Calculated properties

| formula | system | theory | remark | result |
|---|---|---|---|---|
| Bi segregated at the Σ5 (210)[001] symmetric tilt grain boundary in bcc Mo | one impurity atom per 0.89 nm² | RPBE | only its sign in r2SCAN was checked against measurements | Rice-Wang change in the work of separation per solute atom (negative if embrittling) (solute at its most stable site on either fracture surface) -3.28 eV |
| Mo substituting for Si at the (211) twin boundary in C11b WSi2 | one solute atom per 0.85 nm² | r2SCAN meta-GGA | not checked against measurements | Rice-Wang change in the work of separation per solute atom (negative if embrittling) (solute at its most stable site on either fracture surface) 0.17 eV; change in the work of separation per area (solute at its most stable site on either fracture surface) 0.03 J/m²; free-surface segregation energy from a substitutional site in bulk WSi2 (negative if bound) (solute at its most stable site on either fracture surface) -3.09 eV |
| Co substituting for Si at the coincidence interface of C54 TiSi2(001) with Ti-terminated TiN(111) | one solute atom per 1.38 nm², matched at 7:19 surface cells, rotated by 4.2°, TiN strained by -3.1% and -3.6%, with a the shortest axis and c the longest | GGA-PBEsol | the same calculation in r2SCAN missed its lab check; an idealized interface, with no sites tried inside the TiN; may depend strongly on the coverage; the host has moments that may be an artifact; the interface was relaxed in a higher electronic state; the conductor would break within itself first | Rice-Wang change in the work of separation per solute atom (negative if embrittling) (solute on the TiN fracture surface) 1.65 eV |
| C54 TiSi$_{2}$(001)/bilayer-graphene coincidence interface with W at a substitutional Ti site | 1 solute per 0.59 nm² of interface area, 1:4 surface unit-cell matching, 0.1° relative rotation, graphene strains -2.8% and -3.4%, a ≤ b ≤ c axis order | r²SCAN+rVV10 | the same calculation in r2SCAN missed its lab check; an idealized interface, with no sites tried inside the graphene; the fracture surfaces are metastable | Rice-Wang change in the work of separation per solute atom (negative if embrittling) (solute on the TiSi2 fracture surface) -0.10 eV; change in the work of separation per area (solute on the TiSi2 fracture surface) -0.03 J/m² |